{"compound": "GeNb3C3Sn", "space_group": "R3m, rhombohedral", "method": "DFT-HSE06", "formation energy [eV/atom]": 0.39}
{"compound": "Zn3InGaO6", "space_group": "R3m, rhombohedral", "method": "GAM", "formation energy [eV/atom]": -1.44}
{"compound": "Co3Al2Si", "space_group": "P4/mmm", "method": "DFT-PBEsol", "formation energy [eV/atom]": -0.63}
{"compound": "Ag2AuIn", "space_group": "P4/mmm, tetragonal", "method": "DFT-r2SCAN", "formation energy [eV/atom]": -0.11}
{"compound": "TiW2Mo2C5", "space_group": "P3m1, trigonal", "method": "SCAN", "formation energy [eV/atom]": -0.16}
{"compound": "AgCd2AlSe4", "space_group": "I-42m, tetragonal", "method": "vdW-DF-cx", "remark": "doubtful: it includes the strain energy of another functional's geometry", "formation energy [eV/atom]": -0.54}
{"compound": "Na2Ag2ThS4", "space_group": "C2/m, monoclinic", "method": "rev-vdW-DF2", "remark": "doubtful: it includes the strain energy of another functional's geometry", "formation energy [eV/atom]": -1.18}
{"compound": "SrBaTi2N4", "space_group": "P4mm", "method": "DFT-r2SCAN", "formation energy [eV/atom]": -1.59}
{"compound": "Fr2KBiH2F4", "space_group": "I4/mmm", "method": "DFT-PBEsol", "formation energy [eV/atom]": -1.72}
{"compound": "La3BiSe3", "space_group": "C2/m, monoclinic", "method": "DFT-HSE06", "formation energy [eV/atom]": -1.92}
{"compound": "TaRu2Co", "space_group": "P4/mmm, tetragonal", "method": "DFT-PBEsol", "formation energy [eV/atom]": -0.20}
{"compound": "MgCu2-type BaPd2", "method": "DFT-PBEsol", "formation energy [eV/atom]": -0.62}
{"compound": "Ga3B2Bi5", "space_group": "I-4m2, tetragonal", "method": "DFT-r2SCAN", "formation energy [eV/atom]": 0.41}
{"compound": "BeAg2TiS4", "space_group": "I-42m, tetragonal", "method": "DFT-r2SCAN", "formation energy [eV/atom]": -0.85}
{"compound": "Y3Mg2Al", "space_group": "P4/mmm", "method": "DFT-r2SCAN", "formation energy [eV/atom]": -0.25}
{"compound": "In4SiGe3P4", "space_group": "Cm, monoclinic", "method": "DFT-HSE06", "formation energy [eV/atom]": -0.17}
{"compound": "Cd5S2Se3", "space_group": "R3m, rhombohedral", "method": "PET-OMat-S+D3(BJ) (machine-learned potential)", "formation energy [eV/atom]": -0.60}
{"compound": "Pd2RhAl3", "space_group": "P-3m1, trigonal", "method": "TM", "formation energy [eV/atom]": -0.88}
{"compound": "In4GaN3As2", "space_group": "R3m, rhombohedral", "method": "N12", "formation energy [eV/atom]": 0.28}
{"compound": "WPd3Cu2", "space_group": "P4/mmm, tetragonal", "method": "PET-OMAD-S (machine-learned potential)", "formation energy [eV/atom]": -0.09}
{"compound": "La2YSn", "space_group": "P4/mmm, tetragonal", "method": "DFT-HSE06", "formation energy [eV/atom]": -0.50}
{"compound": "SrSe3", "space_group": "Pc, monoclinic", "method": "DFT-r2SCAN", "formation energy [eV/atom]": -1.14}
{"compound": "FrPtH", "space_group": "Cmcm, orthorhombic", "method": "DFT-PBEsol", "formation energy [eV/atom]": -0.21}
{"compound": "Al3NPAs", "space_group": "P3m1, trigonal", "method": "DFT-r2SCAN", "formation energy [eV/atom]": -0.64}